Simulation summary

G₀W₀@PBE predicts that 1T-PtS2 (P-3m1) (on the r2SCAN+rVV10 structure) has a calculated E_gap of 1.02 eV. In experiments on it, the band gap is 0.95 eV.
r2SCAN meta-GGA predicts that monoclinic sodium antimony disulfide has a crystal cohesive energy of 3.18 eV per atom.
r2SCANh gives S3 Sn1 Zr1 (Pnma, #62) (remark: the highest polar mode's) a Γ-point TO mode frequency of 338 cm-1.
AFQMC, under hydrostatic pressure predicts that cubic boron arsenide (F-43m, #216) (at the r²SCAN equilibrium geometry) (remark: in a supercell of 8 atoms, carried to the infinite crystal by the RPA) has a K0 of 145 GPa. In experiments on it, the bulk modulus is 142 GPa (cubic, single crystal).
r2SCAN+rVV10 with independent particles and HSE06's gap, where absorption reaches 1 per μm gives high-temperature germanium disulfide (geometry: r2SCAN-rVV10) a calculated Eg^opt of 3.72 eV. In experiments on GeS2 (phase not stated), the band gap is 3.4 eV.
HSE06+D3 gives cerium vanadate (I4_1/amd, #141) an elastic stiffness constant C33 of 317 GPa, an elastic stiffness constant C44 of 40.5 GPa and an elastic stiffness constant C66 of 7.4 GPa.
r2SCAN+D4 predicts that α-dibismuth trimolybdenum dodecaoxide has an E_form of -1.95 eV per atom.
LC-ωPBE gives argyrodite-type Ag7AsS6 (at the r²SCAN equilibrium geometry) a calculated direct gap Eg^dir of 6.29 eV.
RPBE gives europium(II,III) sulfide (I-43d, #220) a spin moment at the Eu site of 6.46 Bohr magnetons.
HSE06+D3 predicts that cubic barium stannate has an a-axis lattice constant of 4.088 Å. In the lab, BaSnO3 (Pm-3m) shows a = 4.117 Å (cubic).
vdW-DF-cx predicts that C14 ZrAl2 (P63/mmc) has an a-axis lattice constant of 5.268 Å and a cell parameter along the c axis of 8.718 Å. As measured, it has a = 5.282, c = 8.748 Å (Zn2Mg type).
revTPSS gives Cs2 F6 K1 Mn1 (Fm-3m, #225) a K0 of 31 GPa.
rVV10 predicts that europium hexaboride (Pm-3m, #221) has an E_form of -0.50 eV per atom.
r2SCAN+rVV10 gives NaCl-type calcium selenide a Γ-point TO mode frequency of 186 cm-1. In experiments on it, the zone-centre TO phonon is 168 cm⁻¹.
DFT (PBEsol) predicts that Fe3 Y1 (R-3m, #166) has an E_form of -0.04 eV per atom.
vdW-DF-cx predicts that L12 Zr3Al has a K0 of 106 GPa.